DFT results

compound & space group & method & result \\
\hline
Cs$_{2}$TlCl$_{3}$ (cesium thallium chloride) & Immm, orthorhombic & RS-DDH & theoretical E$_{g}$ (direct) 6.607 eV \\
La3Sb2Se & P-3m1 & PBEsol & bulk resistivity at room temperature 33.9 micro-ohm cm \\